DFT results

When the band of the Si-O stretch of OH bonded to Si (mixed with the Si-O stretch of O bonded to Hf and Si; one mode per cell) at the reacting site before the step O-H* + (O)2HfCl2* → (O)3HfCl* + HCl (earlier: HfCl4 binds at O-H and loses Cl as HCl, then the grafted group loses Cl as HCl to another O-H) on amorphous SiO2 slab bearing 4.1 OH per square nanometer of surface (cell area 1.5 nm²) is calculated with rev-vdW-DF2 (remark: such values missed their lab check in r2SCAN+rVV10; one small patch, and a learned potential made the glass), the harmonic wavenumber is 976 cm-1.